Simulation summary

- Ba2Pd3AuSn4 (space group P-4m2): r2SCAN mean Bader charge (Ba) 1.29 e, mean Bader charge (Pd) -0.82 e, mean Bader charge (Au) -0.90 e, mean Bader charge (Sn) 0.20 e
- BaFe4O11Ti2 (space group No. 15): r²SCAN+U shifted to the HSE06 gap refractive index at 589 nm (nearly perpendicular to the ab plane) 2.28, refractive index at 589 nm (along b) 2.46, refractive index at 589 nm (at 7° from a) 2.47
- Ir2Sc3Zn (space group No. 123): r2SCAN plasma frequency 3.71 eV, rms Fermi velocity 5.79 ×10⁵ m/s, resistivity times mean free path 21.8 ×10⁻¹⁶ Ω m², lowest plasma frequency 3.38 eV, highest plasma frequency 4.29 eV, resistivity times mean free path along best axis 17.2 ×10⁻¹⁶ Ω m²
- Br5CuTl (space group No. 15): r²SCAN+rVV10 electron mass (along c) 0.19 m_e, electron mass (along b) 1.2 m_e, electron mass (normal to the bc plane) 5.1 m_e